Computed values

At the LAK ΔSCF on r²SCAN geometries level, an O atom (neighbours Ga at 1.89 Å (which has 4 O), In at 2.06 Å (5 O), In at 2.07 Å (5 O); 2.47 Å from the defect) at interstitial H (charge -1; as H on metal; nearest metals Ga at 1.8 Å, Zn at 1.8 Å, Zn at 2.0 Å, Ga at 2.7 Å and In at 3.5 Å) in non-crystalline InGaZnO4 formed by cooling at 270 kelvin per picosecond (remark: not checked against measurements; a learned potential made the glass; usually not the lowest form at this charge; without the cell's charged background, about 0.2 eV higher per unit of positive charge) shows a core-electron binding energy shift ΔCEBE of O 1s from the O mean in the defect-free film of -0.12 eV.